Within r²SCAN, W2MoO9 (space group Cmmm, no. 65) (+1.5% uniaxial strain along [001]) is found to have a longest distance from Mo to its first shell of neighbours of 1.926 Å and a mean transverse strain of -0.108 %.

Zn6AuNi5 (space group Pmmm, no. 47) (+2% biaxial strain in the (100) plane) was studied in LDA, where its volume equals 11.7 Å³ per atom.

Within HSE06@PBE, Mo2S3Te (space group Pmn21) is found to have a computed smallest direct gap of 1.513 eV.

WMo (space group Cmmm) was studied in LDA, where its density of states within about 0.2 eV of the Fermi level equals 0.538 states/eV per atom and its mean Fermi velocity equals 7.942 10⁵ m/s.